rev-vdW-DF2 run on transition state for diffusion of O into the Si-terminated hexagonal MoSi2(10-11) surface, 5.6 O/nm² (4/cell), weakest-bound adatom, surface ↔ subsurface (≤ 2.15 Å deep), most stable site of each, rest on the surface (remark: the saddle leads to a state with a displaced host atom) finished: largest displacement of a host atom (in the cell, from all its O atoms together) = 1.17 Å, strain energy of the host lattice (in the cell, from all its O atoms together) = 2.90 eV
rev-vdW-DF2 run on saddle point for N diffusing into stepped Ru(10-15), between the most stable absorbed states of N at depths ≤ 2.15 Å and 2.15–4.3 Å, at 1.0 atoms/nm² finished: largest displacement of a host atom = 0.37 Å, strain energy of the host lattice = 1.78 eV
rev-vdW-DF2 run on adsorbed N atom on the Ti(0001) surface, N coverage 1.9 atoms/nm², lowest-energy site (remark: magnetic, but relaxed without spin) finished: largest displacement of a host atom = 0.72 Å, strain energy of the host lattice = 0.83 eV
rev-vdW-DF2 run on H at a subsurface interstitial site of the C54-phase TiSi2(131) surface terminated by both Si and Ti, Miller indices for a < b < c, hydrogen at 1.4 atoms/nm², lowest-energy site 2.15–4.3 Å deep finished: largest displacement of a host atom = 0.29 Å, strain energy of the host lattice = 0.21 eV